formula, case, functional, remark, infrared intensity per cell for polarization perpendicular to the surface [km/mol]
α-cristobalite SiO2(101) with 4.9 single silanols per nm², "band of the O-H stretch of hydrogen-bonded OH bonded to Si (2 modes per cell) at the reacting site before the step O-Hf(C5H5)(OH)2* + H2O → O-Hf(OH)3* + CpH (earlier: HfCp(NMe2)3 binds at O-H and loses NMe2 as HNMe2, then H2O replaces the grafted group's NMe2 with OH, releasing HNMe2 (twice)), 1.6 nm² cell", DFT-PBEsol, not checked against measurements, 390